{"compound": "Ag2PbMo2O8", "space_group": "R-3m", "method": "revTPSS", "calculated electronic band gap [eV]": 2.63}
{"compound": "TiSn2O6", "space_group": "P-31c", "method": "HSE06", "calculated electronic band gap [eV]": 4.12}
{"compound": "Ga2As2Se3Te3", "space_group": "P2/m", "system": "-0.5% uniaxial strain along [010]", "method": "MS0", "calculated electronic band gap [eV]": 0.00}
{"compound": "FePdSb", "space_group": "P4/nmm", "system": "spins up-down-up-down", "method": "LDA", "calculated electronic band gap [eV]": 0.00}
{"compound": "RbKPb2Bi2", "space_group": "P3m1", "method": "HSE06", "calculated electronic band gap [eV]": 0.41}
{"compound": "SrCaNb2O6", "space_group": "Pmn21", "system": "+1.5% uniaxial strain along [010]", "method": "PBEsol+DMFT", "calculated electronic band gap [eV]": 0.00}
{"compound": "ordered Ge0.25Si0.75O2", "space_group": "Cmmm", "method": "DD-PBE0", "calculated electronic band gap [eV]": 6.98}
{"compound": "YScGe", "space_group": "I4/mmm", "method": "BEEF-vdW", "calculated electronic band gap [eV]": 0.00}
{"compound": "ZrHfGaC", "space_group": "P3m1", "method": "HSE06", "calculated electronic band gap [eV]": 0.00}
{"compound": "Li2HgSiS2Se2", "space_group": "Fmm2", "method": "revM11", "calculated electronic band gap [eV]": 6.70}
{"compound": "MgGeS3", "space_group": "Pnma", "method": "evGW@r2SCAN", "calculated electronic band gap [eV]": 1.17}
{"compound": "Nb2IrAl3", "space_group": "P63/mmc", "method": "r2SCAN", "calculated electronic band gap [eV]": 0.00}